Computed values

[GFN1-xTB (tight binding)] SnSiGe2 in Pmm2: volume per atom = 25.5 Å3/atom
[PBEsol] Al2InGaO6 in R3: volume per atom = 9.7 Å3/atom
[PBEsol] Sc3Al2N5 in C2/m: volume per atom = 10.1 Å3/atom
[PET-OMAD-S (machine-learned potential)] Ti2HfSnS8 in C222: volume per atom = 22.5 Å3/atom
[MACE-MPA-0 (machine-learned potential)] In6C3TeS2 in Cm: volume per atom = 23.0 Å3/atom
[optB88-vdW] Ba2ZrTiO6 in Fm-3m, no. 225: volume per atom = 13.9 Å3/atom
[rev-vdW-DF2] Nb3WS3Se4Te in Cm: volume per atom = 21.4 Å3/atom
[PET-OMat-S (machine-learned potential)] Pb4S2SeTe in C2/m, no. 12: volume per atom = 29.8 Å3/atom
[MACE-MPA-0+D3(BJ) (machine-learned potential)] Ca3MnO4 in C2/m, no. 12: volume per atom = 13.1 Å3/atom
[MACE-MPA-0+D3(BJ) (machine-learned potential)] AlInGa4N6 in Cm, no. 8: volume per atom = 11.9 Å3/atom
[r2SCAN] Hf3ZrAu6In6 in I-42m: volume per atom = 19.8 Å3/atom
[PBE] Cs2SnPbCl3Br3 in Pm, no. 6: volume per atom = 38.5 Å3/atom